DFT results

| Compound | Case | Functional | Remark | Coverage-induced shift of the transition-state energy from its clean-surface value, both relative to the gas phase [eV] |
|---|---|---|---|---|
| decomposition of Al(CH₃)₂Cl* to Al(CH₃)Cl* + CH₃* on Al-terminated Al₃Ta(110) with an overlayer of 17.2 Al atoms nm⁻² | 1.4 nm² cell | RPBE//rev-vdW-DF2 | the clean surface was searched harder than the layer; the clean surface's value is doubtful | 0.48 |
| reaction Ni(CH2CHCH2)(Cp)* → Ni(CH2CHCH)(Cp)* + H* on Si-terminated NiSi2(111) precovered with 5.2 H per nm² | 1.15 nm² cell | RPBE//rev-vdW-DF2 | it binds differently on the clean surface | 0.08 |
| the reaction Ir(MeCp)(chd)* + O* → Ir(cyclo[CH2CHCHCHCHCH])(MeCp)* + OH* on Ir(211) precovered with 7.7 O per nm² | 1.82 nm² cell, chd: 1,3-cyclohexadiene | RPBE//rev-vdW-DF2 | the barrier may be far too high, as the path may not begin at the reactant's lowest pose; it binds differently on the clean surface; the clean surface's cell may differ in width | 4.62 |
| the reaction HI* → H* + I* on Ru(0001) precovered with 1.3 dmbd per nm² | 1.59 nm² cell, dmbd: 2,3-dimethylbutadiene | optB88-vdW//rev-vdW-DF2 | the same calculation in rev-vdW-DF2 missed its lab check on clean surfaces' barriers; the clean surface's value is doubtful; the clean surface's cell may differ in width | 0.26 |
| *Si₃H₈ decomposition to *SiH₃SiH₂ + *SiH₃ over the Si-terminated (10-12) facet of NbSi₂ already covered by 5.2 I adatoms per nm² | 1.53 nm² cell | rev-vdW-DF2 | this method missed its lab check on clean surfaces' barriers; DFT didn't follow the whole path; it binds differently on the clean surface; the clean surface's value is doubtful | 1.87 |
| reaction of adsorbed MoCl₄ with adsorbed Al to give adsorbed MoCl₃ and adsorbed AlCl on Mo(321) pre-covered with 5.4 Al atoms per nm² | 1.11 nm² cell | optB88-vdW//rev-vdW-DF2 | the same calculation in rev-vdW-DF2 missed its lab check on clean surfaces' barriers; the clean surface was searched harder than the layer; only an estimate, as no saddle converged | 1.96 |
| Si₃H₈* dissociation into SiH₃SiHSiH₃* and H* on Si-terminated TaSi₂(10-12) with 15.7 preadsorbed F atoms per nm² | 1.53 nm² cell | rev-vdW-DF2 | this method missed its lab check on clean surfaces' barriers; the layer has a lower arrangement that the search missed; the surface itself rearranges; counts from the reactant's rearranged layer; the top may be too high, as its layer is in a higher form than the reactant's; the search may have missed a lower arrangement of the layer; may include a further rebuilding of the surface; it binds differently on the clean surface | 1.70 |
| reaction Cu(dmap)2* → Cu(CH₃N(CH₃)CH₂C(CH₃)O)(dmap)* + H* on Al-terminated θ-CuAl₂(001) precovered with 2.7 C₂H₅ per nm², dmap being 1-dimethylamino-2-propoxide | 1.83 nm² cell, dmap: 1-dimethylamino-2-propoxide | rev-vdW-DF2 | this method missed its lab check on clean surfaces' barriers; the clean surface was searched harder than the layer; further bonds break past the saddle | 0.14 |
| reaction C₂H₂* → CHC* + H* on Ru/Si-terminated CsCl-type RuSi(110) with 9.3 SiCl per nm² preadsorbed | 0.97 nm² cell | r2SCAN+rVV10//rev-vdW-DF2 | the same calculation in rev-vdW-DF2 missed its lab check on clean surfaces' barriers; the layer has a lower arrangement that the search missed; the surface itself rearranges; the layer rearranges into a lower form than its reference | 1.04 |
| the reaction Co(tmeda)Cl2* → Co(CH3N(CH2)CH2CH2N(CH3)CH3)Cl2* + H* on Si-terminated CoSi2(111) precovered with 6.1 I per nm² | 1.49 nm² cell, tmeda: tetramethylethylenediamine | rev-vdW-DF2 | this method missed its lab check on clean surfaces' barriers; the layer rearranges into a higher form than its reference, and a lower one may exist; the search may have missed a lower arrangement of the layer; the barrier may be too low, as DFT didn't follow the whole path; the clean surface was searched harder than the layer; it binds differently on the clean surface | 1.55 |
| reaction TiCpCl3* → Ti(cyclo[CCHCHCHCH])Cl3* + H* on Si-terminated C54-TiSi2(111) precovered with 17.6 Ti per nm² | 1.36 nm² cell | RPBE//rev-vdW-DF2 | only an estimate, as no saddle converged; it binds differently on the clean surface; further bonds break past the saddle | -3.84 |
| reaction of adsorbed CH₃CH₂OH with adsorbed F to give adsorbed CH₃CH₂O and adsorbed HF on Rh(111) pre-covered with 9.9 F atoms per nm² | 1.01 nm² cell | r2SCAN+rVV10//rev-vdW-DF2 | the same calculation in rev-vdW-DF2 missed its lab check on clean surfaces' barriers; the slab's lower magnetic state isn't used; it binds differently on the clean surface | 0.47 |